First-principles data

| formula | symmetry | case | method | remark | energy of formation [eV] |
|---|---|---|---|---|---|
| CaPt2B2C | I4/mmm | neutral Pt_i center, vs. pure elements, 30 atoms/cell | HSE06 hybrid DFT | doubtful: it includes the strain energy of another functional's geometry | 2.87 |
| In5GaN4As2 | Cm | neutral Li_i center, vs. pure elements, 24 atoms/cell | PET-OMAD-S (machine-learned potential) | - | -0.33 |
| K3Ag3Sb2 | R-3m | neutral K_i center, vs. pure elements, 32 atoms/cell | DFT-LDA | doubtful: it includes the strain energy of another functional's geometry | 0.24 |
| Sn2Si4C5Ge | P2 | neutral Si interstitial, 24-atom cell, from the pure elements | HSE06 hybrid DFT | - | 4.98 |
| Ba2AgAuSb2 | P-6m2 | neutral V_Au center, vs. pure elements, 24 atoms/cell | HSE06 hybrid DFT | doubtful: it includes the strain energy of another functional's geometry | 1.11 |
| CdZn7Te8 | P3m1 | neutral Te vacancy (site 4 of 8), 48-atom cell, from the pure elements | r²SCAN+D3(BJ) | doubtful: it includes the strain energy of another functional's geometry | 2.46 |
| MgPb3Sn2Te6 | P-1 | neutral V_Pb center (site 2 of 2), vs. pure elements, 36 atoms/cell | optB86b-vdW | doubtful: it includes the strain energy of another functional's geometry | 1.60 |
| K3Ta2FeO9 | P-3m1 | neutral V_O center (next to 1 Fe and 1 Ta), vs. pure elements, 30 atoms/cell | r²SCAN+rVV10 | doubtful: it includes the strain energy of another functional's geometry | 1.16 |
| LaRh3Ga2 | P6/mmm | neutral V_La center, vs. pure elements, 36 atoms/cell | PET-OMAD-S (machine-learned potential) | - | 4.02 |
| Cs2HfBrI5 | I4mm | neutral H interstitial, 36-atom cell, from the pure elements | HSE06 hybrid DFT | doubtful: it includes the strain energy of another functional's geometry | 2.61 |
| Ca2MgSbBi | Cmc21 | neutral V_Mg center, vs. pure elements, 30 atoms/cell | HSE06 hybrid DFT | doubtful: it includes the strain energy of another functional's geometry | 2.35 |
| InGaPAs | Pm | neutral V_Ga center (site 2 of 3), vs. pure elements, 24 atoms/cell | DFT (PBEsol) | doubtful | 2.93 |
| Ti3Mo2Co | P4/mmm | neutral Ti-on-Co antisite, 24-atom cell, from the pure elements | DFT (PBEsol) | - | 1.04 |
| Sn7Si5 | Pm | neutral Sn_Si center (site 4 of 5), 24-atom simulation cell, Si-rich chemical potentials | r2SCAN meta-GGA | - | -0.36 |
| Ta4CuGa | I422 | neutral Ta vacancy, 24-atom cell, from the pure elements | SG4 | doubtful: it includes the strain energy of another functional's geometry | 3.85 |
| NbS2F2 | P-1 | neutral V_Nb center, vs. pure elements, 30 atoms/cell | DFT (PBEsol) | doubtful: it includes the strain energy of another functional's geometry | 5.42 |
| SnGe6 | R-3m | neutral V_Ge center (site 1 of 6), 42-atom simulation cell, Ge-rich chemical potentials | r2SCAN meta-GGA | - | 1.37 |
| Zr2Cu2Si2AsP | P4mm | neutral Cu_i center, vs. pure elements, 32 atoms/cell | r²SCAN-L | doubtful: it includes the strain energy of another functional's geometry | 1.47 |
| Y5Ir2In4 | Pbam | neutral In_Ir center, vs. pure elements, 44 atoms/cell | r2SCAN meta-GGA | - | 1.12 |
| MgSn2O3 | Pmmn | neutral O vacancy (2-fold site), 24-atom cell, from the pure elements | rVV10 | - | 4.97 |
| Mg2TiSiN4 | Pmn21 | neutral He_i center, vs. pure elements, 32 atoms/cell | MACE-MPA-0 (machine-learned potential) | - | 0.40 |
| Ga2PbBr6 | R3 | neutral Pb_Ga center (site 1 of 2), vs. pure elements, 36 atoms/cell | rVV10 | - | 0.50 |
| SrCu2GeS4 | P3221 | neutral Sr interstitial, 24-atom cell, from the pure elements | r²SCAN+SOC | - | -0.74 |
| ZrVPt6 | P4/mmm | neutral v_Zr center, vs. pure elements, 32 atoms/cell | PET-OMat-S (machine-learned potential) | - | 3.78 |
| MoCuAl2 | P4/mmm | neutral Mo vacancy, 32-atom cell, from the pure elements | PET-OMat-S (machine-learned potential) | - | 0.45 |
| CaBi | P4/mmm | neutral C_i center, 32-atom simulation cell, Bi-rich chemical potentials | SG4 | doubtful: it includes the strain energy of another functional's geometry | 2.68 |
| TiMnRuSi | F-43m | neutral C interstitial, 32-atom cell, from the pure elements | DFT (PBEsol) | - | 1.24 |
| Ba2Au3Si | Pmm2 | neutral C interstitial, 24-atom cell, from the pure elements | r2SCAN meta-GGA | - | 0.43 |
| ZrNbRh6 | P63/mmc | neutral V_Nb center, vs. pure elements, 48 atoms/cell | DFT (PBEsol) | - | 5.42 |
| Cd5Sn3Se8 | R-3m | neutral V_Sn center, vs. pure elements, 32 atoms/cell | MACE-MPA-0 (machine-learned potential) | - | 0.91 |
| Hf2NbTe6 | - | neutral V_Te center (next to 3 Hf) in a sheet, vs. pure elements, 27 atoms/cell | r²SCAN+D3(BJ)-ATM | - | 2.43 |
| Fr2PdH6 | Fm-3m | neutral H_i center, vs. pure elements, 36 atoms/cell | r2SCAN meta-GGA | - | 2.15 |